Computed values

Crystal & System & Functional & Remark & Result \\
\hline
amorphous SiO2 with 1.4 free OH per nm² & etch step (*O)3Si(OH) + HF(g) + HF(g) → (*O)2SiF(OH) + *OH + HF(g) (HF breaking the Si-O back bond, with a second HF as the proton's relay), at the Si that starts bonded to O at 1.62, O at 1.64, O at 1.64 and O at 1.66 Å, whose 1.66 Å bond breaks, 1.45 nm² cell & transition-state theory on RPBE//r2SCAN+rVV10 & r2SCAN+rVV10 missed its lab check on barriers; a higher saddle may lie on the way; one patch of a glass that a learned potential made; one site of one small amorphous model; other bonds change too; the surface is metastable, as it has a lower form & log10 of the forward rate constant (s⁻¹) at 25 °C, starting from the adsorbed reactant -9.7; log10 of the forward rate constant (s⁻¹) at 250 °C, starting from the adsorbed reactant -0.6; log10 of the forward rate constant (s⁻¹) at 600 °C, starting from the adsorbed reactant 4.2 \\
Si0.5Ge0.5(100)-(2×1) slab with every dimer atom bonded to a single H & etch step (*Ge)Ge(OH)3 + H2O(g) + H2O(g) → *GeH + Ge(OH)4(g) + H2O(g) (H2O breaking the last Ge-Ge back bond, with a second H2O as the proton's relay; once the site has reacted with 2 H2O), surface unit cell of 1.22 nm² & transition-state theory on ωB97M-V//r2SCAN+rVV10 with a CCSD(T) cluster correction & r2SCAN+rVV10 missed its lab check on barriers; a higher saddle may lie on the way; a lower path may exist; one random arrangement of the alloy & base-10 logarithm of the forward rate constant in s⁻¹ at 25 °C, with the adsorbed state as the initial state -22.3; base-10 logarithm of the forward rate constant in s⁻¹ at 250 °C, with the adsorbed state as the initial state -7.8; base-10 logarithm of the forward rate constant in s⁻¹ at 600 °C, with the adsorbed state as the initial state -0.1 \\
2×1-reconstructed Si(001), otherwise H-terminated & reaction AsH2C(CH3)3(g) → AsHC(CH3)3* + H* (dissociative adsorption) at the two atoms of one dimer (bare Si and bare Si), surface cell area 2.36 nm² & transition-state theory on HSE06-D3(BJ)//r2SCAN+rVV10 & r2SCAN+rVV10 missed its lab check on barriers & base-10 logarithm of the rate constant (s⁻¹) at 400 °C, with the adsorbed state as the initial state 9.6; base-10 logarithm of the rate constant (s⁻¹) at 600 °C, with the adsorbed state as the initial state 10.4; base-10 logarithm of the rate constant (s⁻¹) at 800 °C, with the adsorbed state as the initial state 10.9; base-10 logarithm of the rate constant (s⁻¹) at 1000 °C, with the adsorbed state as the initial state 11.2 \\